{"compound": "amorphous In-Ga-Zn-O (In:Ga:Zn = 2:3:1)", "system": "Ga atom (bonded to 4 O; 2.71 Å from the defect) at interstitial H (charge -1; as a hydroxyl; nearest metals Ga at 2.3 Å, Ga at 2.3 Å, Ga at 2.7 Å, In at 2.8 Å and In at 2.9 Å)", "method": "r²SCAN", "remark": "such values missed their lab check; a learned potential made the glass; metals trap two of the electrons, and in HSE06 such forms are almost never as stable as charge +1; the sign means little, as η is near 1", "⁷¹Ga quadrupolar coupling constant C_Q [MHz]": -12.5, "quadrupolar asymmetry parameter ηQ": 0.98}
{"compound": "amorphous In-Ga-Zn-O (In:Ga:Zn = 1:3:6)", "system": "Ga atom (bonded to 4 O; 3.97 Å from the defect) at an O vacancy (charge 0; the missing O was bonded to 1 Ga and 3 Zn; nearest metals Ga at 1.6 Å, Zn at 1.6 Å, Zn at 2.1 Å, Zn at 2.4 Å and Ga at 3.4 Å)", "method": "HSE06 on r2SCAN geometries", "remark": "such values missed their lab check; a learned potential made the glass", "⁷¹Ga quadrupolar coupling constant C_Q [MHz]": 26.3}